DFT results

LDA predicts that a sheet of NbSe2Cl2 (-2% uniaxial strain in its plane, at right angles to a shortest lattice vector) has a computed Eg of 1.18 eV.

PBEsol+DMFT gives VWS4 (space group C2/m, monoclinic) a computed Eg of 0.00 eV.